| crystal | symmetry | case | method | remark | result |
|---|---|---|---|---|---|
| Cu3Au-type Cu3Pd | - | copper-site lithium (Li_Cu), 16.7% Li | PBEsol | - | density of states within about 0.4 eV of the Fermi energy 0.310 states/eV per atom |
| ZnPt2Rh | Cmmm | - | r2SCAN | - | density of states within about 0.4 eV of the Fermi energy 0.715 states/eV per atom |
| Sc5Sb4Bi | Immm | neutral Sc interstitial, 30-atom cell | rMS-RPBEl | - | density of states within about 0.4 eV of the Fermi energy 0.375 states/eV per atom |
| Ag3Ca4Ge | R-3m | neutral silver vacancy defect (Vac_Ag) (next to 6 Ag and 8 Ca), 32-atom cell | mBEEF | - | density of states within about 0.4 eV of the Fermi energy 0.410 states/eV per atom |
| A15 Nb3Si | - | niobium-site platinum (Pt_Nb), 1 in 24 | r2SCAN | - | density of states within about 0.4 eV of the Fermi energy 0.828 states/eV per atom |
| Co3RhN | Pm-3m | - | TASK | - | density of states within about 0.4 eV of the Fermi energy 0.819 states/eV per atom; electron spin polarization in an energy window around EF -87.82 %; max. atomic spin moment ms 1.932 μB |
| Ti3Se4 | P63/m | Re substituting for Ti, 1 in 12 | HSE06 | - | density of states within about 0.4 eV of the Fermi energy 0.404 states/eV per atom |
| InAuPd2 | P4/mmm | neutral hydrogen at an interstitial site (H_i), 32-atom cell | r2SCAN+SOC | - | density of states within about 0.4 eV of the Fermi energy 0.199 states/eV per atom |
| GaBPSb | Cm | - | rev-vdW-DF2 | - | density of states within about 0.4 eV of the Fermi energy 0.072 states/eV per atom |
| Ni7PdFe4 | P-1 | neutral iron vacancy defect (Vac_Fe) (next to 3 Fe and 9 Ni), 24-atom cell | HSE03 | - | density of states within about 0.4 eV of the Fermi energy 0.358 states/eV per atom; electron spin polarization in an energy window around EF -39.03 %; net magnetic moment of the simulation cell (spin only) 34.43 μB; max. atomic spin moment ms 3.403 μB |
| Zr2Hf6N | Fm-3m | hafnium-site lead (Pb_Hf), 1 in 24 | vdW-DF3-opt1 | - | density of states within about 0.4 eV of the Fermi energy 1.087 states/eV per atom |
| Fe2Rh4Pt3 | C2/m | - | HSE06 | not the ground state | density of states within about 0.4 eV of the Fermi energy 0.568 states/eV per atom; electron spin polarization in an energy window around EF -21.05 %; max. atomic spin moment ms 3.655 μB |